DFT results

Crystal	Space group	Case	Method	Remark	Result	measured
AgPd2Zr	#194	-	EAM (force field)	-	bulk modulus 134 GPa	-
AuInS2	#84	-	DFT (PBEsol)	doubtful: it relaxed to a cell whose proportions differ from the given one's by over 8%	lowest optical phonon at the zone centre (negative if imaginary) 42.32 cm⁻¹; mean electronic relative permittivity 5.042; long-wavelength refractive index (mean over directions) 2.245; birefringence (extraordinary less ordinary index) 0.160	-
C4Cr2SiZr	#156	-	r2SCAN+SOC	-	density of states within about 0.2 eV of the Fermi level 0.477 states/eV per atom	-
CO2 (carbon dioxide)	#60	-	HSE06+D3	-	lattice constant c 5.949 Å; density 1.574 g/cm³; mean distance to the nearest neighbour 1.162 Å; shortest distance from C to its first shell of neighbours 1.162 Å; longest distance from C to its first shell of neighbours 1.162 Å	CO2 (solid, Pa-3): density = 1530 kg/m³, or 1.53 g/cm³ (194 K)
Sr2ScRuO6	P4/mmm	-	SevenNet-0 (machine-learned potential)	-	lowest optical phonon at the zone centre (negative if imaginary) -104.3 cm⁻¹	-
Bi6LuY5	#12	-	r2SCAN meta-GGA	-	mean distance from the Lu site to its 6 nearest neighbours 3.124 Å	-
CaO8Pd4	#166	-3% biaxial strain parallel to (0001)	BEEF-vdW	-	energy relative to the unstrained cell 17.07 meV/atom; mean in-plane stress, positive in tension -6.315 GPa	-
AlHfN6Zr4	#12	(001) in-plane biaxial strain of +1%, no out-of-plane cell relaxation	HISS	-	density of states within about 0.4 eV of the Fermi level 0.194 states/eV per atom	-
Al2AsP	#31	uniaxially strained by +2.4% along [010]	HSE06 hybrid DFT	-	theoretical band gap 2.11 eV	-
tetragonal CHN	-	under 1.5 GPa pressure	HSE06+D3	-	theoretical band gap 8.07 eV	-
Ga2O6V7	#12	-	HSE06 hybrid DFT	-	theoretical band gap 0.00 eV	-
AlGa2N3	#36	in the AlIn2N3 lattice	DFT (PBEsol)	-	mean distance to the nearest neighbour 2.040 Å; mean distance from the Ga site to its 4 nearest neighbours 2.089 Å	-